| compound | space group | method | lattice parameter along the a axis [Å] | c lattice constant [Å] | density [g/cm^3] | average distance from each atom to its closest neighbor [Å] |
|---|---|---|---|---|---|---|
| Ag5NBr2 | R-3m | DFT (PBEsol) | 4.059 | 33.35 | 7.465 | 2.511 |